DFT results

ScAuZn2 (space group Fm-3m) by r2SCAN => DOS(EF) 0.27 per eV per atom
TaNb₂Mn₉ (space group R3̄m) by r2SCAN => DOS(EF) 0.75 per eV per atom
Y₂NiSn₆ (space group Cmmm) by r2SCAN => DOS(EF) 0.32 per eV per atom
Ba5SnI4 (space group I4/m) by r2SCAN+rVV10 => DOS(EF) 0.43 per eV per atom
Eu₂Au₆Al₃ (space group R3̄c) by r2SCAN => DOS(EF) 0.56 per eV per atom
Sr2Ca6Au (space group Fm-3m) by r2SCAN => DOS(EF) 0.86 per eV per atom
Y₆Se₅ (space group C2/m) by r2SCAN+rVV10 => DOS(EF) 0.50 per eV per atom
YAu3Zn2 (space group P63/mmc) by r2SCAN => DOS(EF) 0.32 per eV per atom
MoFe₃Pt₄ (space group Pmma) by r2SCAN => DOS(EF) 0.48 per eV per atom
Ba₂Mg₃AgSn₄ (space group P4̄m2) by r2SCAN => DOS(EF) 0.33 per eV per atom
CrTi₂Se₄ (space group C2/m) by r2SCAN => DOS(EF) 0.24 per eV per atom
La₈Ag₂Sn (space group C2/m) by r2SCAN => DOS(EF) 1.02 per eV per atom
Hf₃PdSb₇ (space group Pnma) by r2SCAN => DOS(EF) 0.29 per eV per atom
Sr₅Fe₃W₂O₁₅ (space group I4/m) by r2SCAN+U => DOS(EF) 0.11 per eV per atom
Sc₂Fe₂Ga (space group Immm) by r2SCAN => DOS(EF) 0.64 per eV per atom
Ta₆Mo (space group I4/mmm) by r2SCAN => DOS(EF) 1.11 per eV per atom
Hf₂ZrIrAu₂Al₃ (space group Amm2) by r2SCAN => DOS(EF) 0.43 per eV per atom
ScNi₅P (space group P4/mmm) by r2SCAN => DOS(EF) 0.29 per eV per atom
Y₂IrSi (space group P2₁/m) by r2SCAN => DOS(EF) 0.61 per eV per atom
ZrCo₃B (space group Pm3̄m) by r2SCAN => DOS(EF) 0.28 per eV per atom
Mg₁₄ZnSn (space group P6̄m2) by r2SCAN => DOS(EF) 0.38 per eV per atom
PbV₆O₁₁ (space group C2/m) by r2SCAN+U => DOS(EF) 0.073 per eV per atom
Ti₃AuC (space group P2₁/m) by r2SCAN => DOS(EF) 0.61 per eV per atom
V5Cr4Rh (space group P4/mmm) by r2SCAN => DOS(EF) 0.74 per eV per atom
ZrPdCuAl (space group P6₃mc) by r2SCAN => DOS(EF) 0.64 per eV per atom
MoAl₄ (space group Cm) by r2SCAN => DOS(EF) 0.37 per eV per atom
HgMnIO₆ (space group C2) by r2SCAN => DOS(EF) 0.092 per eV per atom
Y₅Pt (space group C2/m) by r2SCAN => DOS(EF) 0.74 per eV per atom
MnRhPt₂ (space group P4/mmm) by r2SCAN => DOS(EF) 0.76 per eV per atom
BaMg5Ge2 (space group Immm) by r2SCAN => DOS(EF) 0.23 per eV per atom
Ba2Sr2Ag3 (space group C2/m) by r2SCAN => DOS(EF) 0.71 per eV per atom
Mg3Au7 (space group C2/m) by r2SCAN => DOS(EF) 0.27 per eV per atom